Calculated properties

Calculations on Sc2TaNbN4 (space group P3m1) (P3m1 order with 30% unlike pairs) with PET-OMAD-S (machine-learned potential) yield a heat of formation of -1.79 eV per atom. With PBE, we obtain for Li₆NI₃ (space group I4/m) an average electron effective mass of 0.31 m₀. Calculations on ZnPbSeTe (space group R3m) with rVV10 yield a heat of formation of -0.29 eV per atom. With PBE+D3(BJ), we obtain for Mo₃ReS₈ (space group P-6m2) a volume of 17.1 Å^3/atom.